Calculated properties

reaction Cu(P(CH3)3)(Cp)* → Cu(cyclo[CCHCHCHCH])(P(CH3)3)* + H* on Al-terminated θ-CuAl2(001) precovered with 3.3 (Cp) per nm², cell cross-section 1.83 nm^2
functional: rev-vdW-DF2
remark: the surface itself rearranges; the layer rearranges into a higher form than its reference, and a lower one may exist; the search may have missed a lower arrangement of the layer
d_TS(C-H), breaking bond: 1.63 Å
magnitude of the imaginary frequency at the transition state in the rigid-slab approximation: 1175 cm^-1
net Bader charge of the adsorbate at the transition state: -1.70 e
ZPE correction to E_a,fwd: -0.18 eV

(CH3)3CNH2* → CH3C(CH2)(CH3)NH2* + H* on Ru(0001) with 1.3 1,5-cyclooctadiene molecules per nm² preadsorbed, 1.59 nm² cell, cod: 1,5-cyclooctadiene
functional: rev-vdW-DF2
d_TS(C-H), breaking bond: 1.54 Å
magnitude of the imaginary frequency at the transition state in the rigid-slab approximation: 993 cm^-1
net Bader charge of the adsorbate at the transition state: -0.11 e
ZPE correction to E_a,fwd: -0.17 eV